When an O vacancy near the SiO2/4H-SiC(1-100) interface (0.4 Å into the amorphous SiO2 from interface 1, at a site bonded to 2 Si) is calculated with DFT (r2SCAN) (remark: one site in one model; the same calculation in HSE06 missed its lab check), the transition level above valence band of 4H-SiC (+2/0) is 0.00 eV.